Task: estimate the PBE+D3 result for a sheet of ordered Sn0.5Ge0.5Te2.
Answer: E_vac − EF 5.08 eV

Task: estimate the DFT (PBE) result for a sheet of ordered ReS1.5Se0.5 (on the lattice of W2S3Se) (remark: doubtful).
Answer: E_vac − EF 4.83 eV

Task: estimate the DFT-LDA result for a sheet of TiSSe.
Answer: E_vac − EF 5.73 eV

Q: What does DFT (PBEsol) give for a sheet of PdTa2S5Se (+2% uniaxial strain along a shortest lattice vector) (remark: doubtful)?
A: The E_vac − EF is 5.50 eV.

Q: What does DFT (PBEsol) give for a sheet of vanadium(IV) sulfide (+1.5% uniaxial strain in its plane, at right angles to a shortest lattice vector)?
A: The E_vac − EF is 5.99 eV.

Q: What does DFT (PBEsol) give for a sheet of nickel ditelluride?
A: The E_vac − EF is 4.51 eV.

Q: What does HSE06 hybrid DFT give for a sheet of ZrMoTe4?
A: The E_vac − EF is 5.00 eV.

Task: estimate the DFT (PBE) result for a sheet of CuO.
Answer: E_vac − EF 4.98 eV